DFT results

MACE-MPA-0 (machine-learned potential) gives HfPbSi2O8 in I-4m2 a modulus of rigidity (Hill average) of 76.86 GPa, an E_Hill of 202.2 GPa, a stiffness matrix element C11 of 310.2 GPa, a stiffness matrix element C12 of 57.23 GPa, a stiffness matrix element C13 of 133.6 GPa and a stiffness matrix element C33 of 425.6 GPa.
PET-OMAD-S+D3(BJ) (machine-learned potential) predicts that AlGa3B4N4P4 in P-6m2 has a modulus of rigidity (Hill average) of 54.33 GPa, an E_Hill of 139.6 GPa, a stiffness matrix element C11 of 438.1 GPa, a stiffness matrix element C12 of 178.9 GPa, a stiffness matrix element C13 of 13.28 GPa and a stiffness matrix element C33 of 75.45 GPa.
SevenNet-0 (machine-learned potential) gives InFeO3 in R-3c a modulus of rigidity (Hill average) of 46.30 GPa, an E_Hill of 124.5 GPa, a stiffness matrix element C11 of 235.8 GPa, a stiffness matrix element C12 of 162.4 GPa, a stiffness matrix element C13 of 71.57 GPa and a stiffness matrix element C33 of 169.1 GPa.
DFT (PBEsol) predicts that Sr3MgO4 in P4/mmm (on the lattice of Ca3MgO4) has a modulus of rigidity (Hill average) of 80.17 GPa, an E_Hill of 213.8 GPa, a stiffness matrix element C11 of 318.5 GPa, a stiffness matrix element C12 of 222.6 GPa and a stiffness matrix element C13 of 98.58 GPa.